Calculations on CsTaS3 (P63mc) with GGA-PBE (remark: doubtful: it includes the strain energy of another functional's geometry) yield a ΔE_f of -1.17 eV atom⁻¹.
With SevenNet-0 (machine-learned potential), we obtain for LaYLuAlO6 (R3, #146) (superlattice period 1 + 1) a ΔE_f of -3.33 eV atom⁻¹.
With SevenNet-0 (machine-learned potential), we obtain for CrSiMo2N4 (P-6m2) (1 + 1 superlattice) a ΔE_f of -0.33 eV atom⁻¹.
Calculations on a 2D sheet of vanadium(IV) telluride with PBE+D3(BJ) yield a ΔE_f of -0.16 eV atom⁻¹.
With MACE-MPA-0 (machine-learned potential), we obtain for Cs2WBr3Cl3 (R-3m) (2 + 2 superlattice) a ΔE_f of -1.42 eV atom⁻¹.
Calculations on MnP-type PdGe (Pnma) with GGA-PBE yield a ΔE_f of -0.45 eV atom⁻¹.
With PET-OMat-S (machine-learned potential), we obtain for AgSn (R-3m) a ΔE_f of 0.04 eV atom⁻¹.
Calculations on NaAgCl2 (P4/mmm, #123) (superlattice period 1 + 1) with r²SCAN (remark: doubtful: it includes the strain energy of another functional's geometry) yield a ΔE_f of -1.37 eV atom⁻¹.
With PET-OMat-S (machine-learned potential), we obtain for NiIr (Pmmn, #59) (superlattice period 2 + 2) a ΔE_f of -0.01 eV atom⁻¹.
Calculations on molybdenum diboride (P6_3/mmc, #194) with r²SCAN (remark: doubtful: it includes the strain energy of another functional's geometry) yield a ΔE_f of -0.44 eV atom⁻¹. As measured, MoB2 (hexagonal, P6/mmm) has a formation enthalpy of -96.2 kJ/mol (298 K).
Calculations on ScYInGaN4 (R3m) (1 + 1 superlattice) with SevenNet-l3i5 (machine-learned potential) yield a ΔE_f of -0.80 eV atom⁻¹.
Calculations on ordered Hf0.5Ti0.5N (C2/m, #12) with PET-OMat-S (machine-learned potential) yield a ΔE_f of -1.79 eV atom⁻¹.
Calculations on Th2N2BrCl (P4mm, #99) (superlattice period 1 + 1) with r²SCAN yield a ΔE_f of -2.37 eV atom⁻¹.
Calculations on a 2D sheet of titanium(IV) selenide with DFT-LDA yield a ΔE_f of -1.09 eV atom⁻¹.
With GGA-PBE, we obtain for Ti2CuRuNi2Al2 (P4mm) (1 + 1 superlattice) a ΔE_f of -0.50 eV atom⁻¹.
Calculations on LaYRh2As2 (Imm2, #44) (superlattice period 1 + 1) with r²SCAN yield a ΔE_f of -1.25 eV atom⁻¹.